Calculated properties

crystal & case & functional & remark & result \\
\hline
7-layer WS$_2$ slab with the stacking sequence AbA-BcB-CaC-AbA-BcB-CaC-AbA & site order: bottom to top, uppercase = anion & r2SCAN+rVV10 & not checked against measurements & energy of the valence band top at the Gamma point measured from the vacuum level above -5.407 eV; share of the VBM partial charge density in layer 1 from the bottom 0.00 %; share of the VBM partial charge density in layer 2 from the bottom 0.00 %; share of the VBM partial charge density in layer 3 from the bottom 2 %; share of the VBM partial charge density in layer 4 from the bottom 12 %; share of the VBM partial charge density in layer 5 from the bottom 31 % \\
a 4-layer stack of WSe2 in AbA CaC AbA BcB stacking & sites lettered from the bottom, anions in capitals & LDA & not checked against measurements & energy of the valence band top measured from the vacuum level above -5.160 eV; conduction band minimum relative to the top vacuum level -4.145 eV \\
3R-type bilayer BN with stacking sequence Ab-Bc & compressed along the stacking direction at 4 GPa, stacking written bottom first, anions in caps & rev-vdW-DF2 with spin-orbit coupling & not checked against measurements & VBM at K relative to the vacuum level above -5.840 eV; share of the VBM partial charge density in layer 1 from the bottom 100 %; share of the VBM partial charge density in layer 2 from the bottom 0.00 %; energy of the conduction band bottom at M with the top-side vacuum level set to zero -1.485 eV; contribution of layer 1 from the bottom to the conduction band minimum 31 %; contribution of layer 2 from the bottom to the conduction band minimum 69 % \\